Ag2HgSiS4 in Pmn21, S vacancy, site 2a at 0 0.39 0.87; HSE06 (remark: further charges may be stable); transition level above valence band (+2/0): 0.64 eV; transition level below conduction band (+2/0): 1.02 eV
ordered CdTe<sub>0.5</sub>Se<sub>0.5</sub> in No. 156; r2SCAN+rVV10; calculated least direct gap with spin-orbit coupling: 0.39 eV
Sr2ScSbO6 in P21/c, Tm on Sr's site; HSE06 (remark: 4f levels left out); transition level above valence band (+1/-1): 4.57 eV; transition level below conduction band (+1/-1): 1.13 eV
β-Ga2O3 in C2/m, N on O's site next to Zn on Ga's site; HSE06 (remark: N_O–Zn_Ga(+1) is lower with its parts further apart; N_O–Zn_Ga(+1) has rearranged away from the named sites; the host may rearrange around N_O–Zn_Ga(+1)); net spin moment (charge +1): 1 μB